| formula | symmetry | functional | average distance from the Nb site to its 9 nearest neighbors [Å] |
|---|---|---|---|
| monoclinic HfNb2NiSi4 | Pm | DFT (r2SCAN) | 2.731 |
| Nb2Te9 | C2/c | r2SCAN+D3(BJ) | 2.904 |